Simulation summary

| Formula | Space group | Case | observed | Theory | Remark | Result |
|---|---|---|---|---|---|---|
| W3S5Se | Cm, no. 8 | (001)-plane biaxial strain: +1% | - | PBE+D3(BJ) | without LO-TO splitting | highest zone-center phonon 419 cm⁻¹ |
| Mo2SeTe3 | P3m1, no. 156 | (0001)-plane biaxial strain: -1.5% | - | PBE+D3(BJ) | - | volume 22.4 Å³ per atom |
| Sn3Si | P-6m2 | - | - | LDA | - | density of states within about 0.2 eV of the Fermi level 0.140 states/eV per atom |
| CaLaAlO4 | I4mm | - | - | SevenNet-0 (machine-learned potential) | without LO-TO splitting | highest zone-center phonon 689 cm⁻¹ |
| Mg2Mn2OF6 | Fd-3m | - | - | r2SCAN | - | magnetic moment 0.00 μB per atom |
| Ni2GeSi | Pmc21, no. 26 | +3% (001) biaxial strain, out-of-plane dimension fixed | - | WC | - | density of states within about 0.2 eV of the Fermi level 0.331 states/eV per atom; energy relative to the unstrained cell 23.33 meV/atom; mean in-plane stress, positive in tension 8.831 GPa |
| Al2InGaO6 | R3 | at 4 GPa | - | PBEsol | doubtful | hole mass (harmonic mean over directions) 1.801 m_e |
| Ru6GeSi | R-3m | - | - | PBEsol | - | formation energy 0.06 eV per atom |
| SnSi3Ge4 | P-43m, no. 215 | - | - | GW (G₀W₀@PBE) | - | calculated band gap 0.73 eV |
| Pb2ZrSnO6 | I4mm | - | - | PBE | - | electron effective mass 0.34 electron masses |
| Tl2Sr2NP | Pmmm, no. 47 | - | - | PBEsol | - | density of states within about 0.2 eV of the Fermi level 0.496 states/eV per atom |
| C15 V2Ta | - | - | - | AM05 | - | lowest optical phonon at the zone centre (negative if imaginary) 158.1 cm⁻¹ |
| LuYSe2F2 | R-3m, no. 166 | (0001)-plane biaxial strain: -0.8% | - | LDA (VWN) | - | calculated band gap 1.56 eV |
| SnSiO4 | Cmmm, no. 65 | shear strain of +2.25% between the [100] and [010] directions | - | PET-OMat-S (machine-learned potential) | - | energy relative to the unstrained cell 1.049 meV/atom; shear stress 1.509 GPa |
| ZnMg7O8 | P2/m, no. 10 | +3% (010) biaxial strain, out-of-plane dimension fixed | - | MACE-MPA-0+D3(BJ) (machine-learned potential) | - | energy relative to the unstrained cell 19.85 meV/atom; mean in-plane stress, positive in tension 10.58 GPa |
| Ta2Nb2AsP3 | Pmm2 | +2.4% uniaxial strain along [100], other dimensions held | - | PET-OMat-S (machine-learned potential) | - | energy relative to the unstrained cell 8.834 meV/atom; uniaxial stress, positive in tension 7.007 GPa |
| Sb2RuFeO6 | C2/m, no. 12 | - | - | r2SCAN | - | density of states within about 0.2 eV of the Fermi level 0.337 states/eV per atom; spin polarisation near the Fermi level -82.84 %; largest spin moment on one atom 3.878 μB |
| AlGa3InAs5 | Imm2, no. 44 | - | - | PBE | - | calculated smallest direct gap 0.192 eV |
| hafnium titanate | P-4m2, no. 115 | - | - | PBEsol | - | calculated smallest direct gap 2.343 eV |
| trigonal potassium hexafluorogermanate | - | uniaxial strain ε = -0.5% along [0001] | - | HSE06@PBE | - | calculated band gap 8.46 eV |
| rock salt hafnium carbide | Fm-3m, no. 225 | - | Poisson's ratio = 0.18 (298 K), Debye temperature = 461 K (NaCl type, 298 K, diffraction, X-ray Debye-Waller factors) | PBE | - | Poisson's ratio (Hill average) 0.196; longitudinal speed of sound in a polycrystal 6.234 km/s; transverse speed of sound in a polycrystal 3.835 km/s; elastic Debye temperature 540.9 K |
| Co6LuGe6 | P6/mmm, no. 191 | - | - | PET-OMat-S (machine-learned potential) | - | volume 13.4 Å³ per atom |
| RuIr | P-6m2 | - | - | r2SCAN | - | density of states within about 0.2 eV of the Fermi level 0.906 states/eV per atom; mean Fermi velocity 5.388 10⁵ m/s |
| Hf2ZrSr3O9 | P4/mmm, no. 123 | (001)-plane biaxial strain: -3% | - | PBEsol | - | strain normal to the (001) plane 1.377 % |